{"compound": "Ba2InPbP", "system": "(010) film, about 10 Å thick (on the ordered crystal's own axes), with Al for the outermost In", "method": "HSE06", "calculated band gap Eg [eV]": 0.56}
{"compound": "Au4Mg2ScSr", "space_group": "R-3m", "system": "neutral Sc on the Au site (4-fold site), 32-atom cell, from the pure elements", "method": "SOGGA", "E_form [eV]": 1.78}
{"compound": "CCrN3Ti3", "space_group": "R3m", "system": "Sn replacing Ti (site 1 of 3), 8.33% Sn", "method": "PBEsol", "cell length a [angstrom]": 3.005, "c-axis lattice parameter [angstrom]": 28.89, "average distance from the dopant site to its 6 nearest neighbors [angstrom]": 2.185, "ΔV/V (per-atom volumes) [%]": 2.156}
{"compound": "Cd2HgTe3", "space_group": "Pmn21", "system": "(1 0 0)-oriented surface, 9.2 Å film", "method": "PBEsol", "calculated band gap Eg [eV]": 1.11}
{"compound": "WRh3Al2", "system": "(101) film, about 11 Å thick ({301} on the underlying tetragonal axes), with Ga for the outermost Al", "method": "r2SCAN", "E_vac − EF [eV]": 4.07}
{"compound": "F6InRh", "space_group": "C2/m", "system": "two-dimensional (2D) nanosheet, 3 layers", "method": "PET-MAD-S 1.6+D3(BJ) (machine-learned potential)", "cleaving energy [J m-2]": 0.36}
{"compound": "TiPdCuIn", "space_group": "F-43m", "system": "(110) surface, 11.1 Å film", "method": "MACE-MPA-0 (machine-learned potential)", "surface energy σ [J m-2]": 1.23}
{"compound": "Co3Fe4Ni", "space_group": "R-3m", "system": "neutral Fe on the Co site (site 2 of 2), 32-atom cell", "method": "r2SCAN", "electronic density of states near the Fermi level (within about 0.4 eV) [states/eV per atom]": 0.691, "degree of spin polarisation around EF [%]": -61.71, "total spin moment per cell [μB]": 74.19, "maximum spin magnetic moment on a single atom [μB]": 3.110}
{"compound": "Ag2Au3In2", "space_group": "P-1", "system": "(0 0 1)-oriented surface, 6.6 Å film", "method": "r2SCAN", "mean nearest-neighbour (NN) spacing [angstrom]": 2.829, "slab thickness between the outermost nuclei [angstrom]": 5.289, "smallest interatomic separation [angstrom]": 2.820}
{"compound": "O8P2SrZr", "space_group": "P-1", "system": "H replacing O (site 7 of 8), 1 in 32", "method": "r2SCAN", "total spin moment per cell [μB]": 1, "maximum spin magnetic moment on a single atom [μB]": 0.375}
{"compound": "SnSeTe", "space_group": "Pnma", "system": "(010) surface, 8.1 Å film", "method": "PBEsol", "mean nearest-neighbour (NN) spacing [angstrom]": 2.682, "slab thickness between the outermost nuclei [angstrom]": 6.308, "smallest interatomic separation [angstrom]": 2.579}
{"compound": "Fe2MnNi4Pt", "space_group": "Amm2", "method": "r2SCAN", "Hill-averaged Poisson ratio": 0.314, "longitudinal wave speed cL in a polycrystal [km/s]": 5.372, "transverse elastic wave velocity in the polycrystal [km/s]": 2.800, "θD from elastic constants [K]": 407.1}
{"compound": "PtPd3Ag2", "space_group": "P21/m", "system": "(001) surface, 8.4 Å film", "method": "HSE06", "electronic density of states near the Fermi level (within about 0.2 eV) [states/eV per atom]": 0.603}
{"compound": "NbO8Ti3", "space_group": "Pmm2", "system": "neutral Ti vacancy (site 2 of 3), 24-atom cell", "method": "r2SCAN+SOC", "remark": "doubtful: a missing or small moment may come from starting with too little spin, or none", "electronic density of states near the Fermi level (within about 0.4 eV) [states/eV per atom]": 0.650}
{"compound": "chalcopyrite silver gallium selenide", "experiment": "band gap = 1.83 eV (direct)", "method": "WC", "calculated largest eigenvalue gap in the neighborhood of the Fermi level [eV]": 0.243, "calculated energy gap between occupied and unoccupied states [eV]": 0.243}
{"compound": "AlO3Sb", "space_group": "R3m", "method": "SevenNet-l3i5+D3(BJ) (machine-learned potential)", "elastic constant C44 [GPa]": 36.95, "Hill-averaged Poisson ratio": 0.283, "longitudinal wave speed cL in a polycrystal [km/s]": 5.429, "transverse elastic wave velocity in the polycrystal [km/s]": 2.988, "θD from elastic constants [K]": 440.3}
{"compound": "Mn3O7Zn", "space_group": "R-3", "system": "neutral interstitial Mn, 44-atom cell", "method": "r2SCAN", "remark": "not the ground state", "maximum displacement of a host atom from its unrelaxed position [angstrom]": 0.081}
{"compound": "AsSbSe4", "space_group": "Cm", "method": "TASK", "calculated band gap Eg [eV]": 1.25}
{"compound": "VNi5In", "space_group": "P4/mmm", "method": "AM05", "electronic density of states near the Fermi level (within about 0.4 eV) [states/eV per atom]": 0.742}
{"compound": "In2SnTe", "space_group": "I-42d", "system": "Bi replacing Sn, 1 in 8", "method": "LDA", "remark": "doubtful: it includes the strain energy of another functional's geometry", "substitution energy E_sub [eV]": 0.07}
{"compound": "MgNi2In", "system": "(10-10) film, about 11 Å thick (on the ordered crystal's own axes), with Ga for the outermost In", "method": "LDA", "E_vac − EF [eV]": 4.63}
{"compound": "Mo2Se5TeV", "space_group": "Cm", "method": "r2SCAN+D3(BJ)", "Mo–neighbour distance averaged over the 6 closest atoms [angstrom]": 2.559}
{"compound": "Nb8W", "space_group": "I4/mmm", "method": "PBEsol", "electronic density of states near the Fermi level (within about 0.2 eV) [states/eV per atom]": 1.274, "Voigt–Reuss–Hill shear modulus [GPa]": 30.41, "Hill-averaged Young's modulus [GPa]": 86.66, "elastic constant C11 [GPa]": 277.1, "elastic constant C12 [GPa]": 148.4, "elastic constant C13 [GPa]": 151.6}
{"compound": "In4P3As", "space_group": "P3m1", "system": "(11-20) surface, 4.2 Å film", "method": "HSE06", "ionization potential (IP) [eV]": 5.96}
{"compound": "In4AlPSb4", "space_group": "Imm2", "system": "(100) surface, 8.9 Å film", "method": "HSE06", "EA [eV]": 3.67}
{"compound": "GaAlS2Se", "space_group": "Cm", "system": "(010) surface, 5.6 Å film", "method": "PET-OMat-S+D3(BJ) (machine-learned potential)", "remark": "doubtful: the cells may differ in a second way, such as a distortion that only some of them made, so their differences needn't come from the stated change", "surface energy σ [J m-2]": 0.66}
{"compound": "AgPdSr2", "space_group": "Fm-3m", "system": "(1 1 0)-oriented surface, 13.2 Å film", "method": "HSE06", "E_vac − EF [eV]": 2.52}
{"compound": "Pd3Cu2", "space_group": "P4/mmm", "system": "(001) surface, 9.0 Å film", "method": "HSEsol", "calculated band gap Eg [eV]": 0.00}
{"compound": "Ir6MnTi5", "space_group": "Immm", "method": "r2SCAN+rVV10", "electronic density of states near the Fermi level (within about 0.4 eV) [states/eV per atom]": 0.582, "degree of spin polarisation around EF [%]": -15.03, "maximum spin magnetic moment on a single atom [μB]": 3.825}
{"compound": "Sc4RhPd3", "space_group": "P4/mmm", "system": "(110) surface, 4.5 Å film", "method": "HSE06", "calculated band gap Eg [eV]": 0.00}
{"compound": "ScSe2Y", "space_group": "P4/mmm", "system": "Te replacing Se (next to 2 Sc and 4 Y), 1 in 16", "method": "SOGGA", "substitution energy E_sub [eV]": 1.30}
{"compound": "iron arsenide", "system": "thin (001)-oriented layer, about 9 Å thick, with Sb for the outermost As", "method": "HSE06", "net magnetization [Bohr magnetons per atom]": 1.16}